Computed values

Within HSE06, GdP₅ (No. 11) is found to have a theoretical band gap of 0.38 eV.

Ir₄Rh₆Ni₃Pt (No. 1) was studied in HISS, where its theoretical band gap equals 0.00 eV.

Within HSE06, the (1 0 0) Fe₄CoPt₃ surface (No. 139) (9.4-Å-thick slab) is found to have a theoretical band gap of 0.00 eV.

Within r²SCAN, the (0 0 1) tetragonal cesium pertechnetate surface (10.4-Å-thick slab) is found to have a theoretical band gap of 4.05 eV.

half-Heusler ScRhTe was studied in AM05, where its theoretical band gap equals 0.61 eV.

Within PBEsol, FeIr₂Ni (No. 119) is found to have a theoretical band gap of 0.00 eV.

the (1 0 0) Ti₄N₃ surface (No. 139) (10.4-Å-thick slab) was studied in LDA, where its theoretical band gap equals 0.00 eV.

Within HSE12s, a (001) film of Mg5TiIr6 (about 13 Å thick ({110} on the underlying cubic axes), with In for the outermost Mg) is found to have a theoretical band gap of 0.00 eV.

Within LDA, SiGe (Pmma) is found to have a theoretical band gap of 0.32 eV. When Si0.5Ge0.5 (alloy, amorphous) is measured, the optical gap is 1.45 eV (film, hydrogenated a-Si,Ge:H, about 50 at.% Ge, glow discharge, Tauc plot).

HfZrW4O16 (C2/m) was studied in GW (G0W0 from r2SCAN), where its theoretical band gap equals 5.63 eV.

A slab model of the (10-10) surface of KSrBi (roughly 10 Å in thickness, outermost Bi sites occupied by As) was studied in PBEsol, where its theoretical band gap equals 0.00 eV.

MgCdHg₂Te₄ (No. 160) was studied in HSE12, where its theoretical band gap equals 1.00 eV.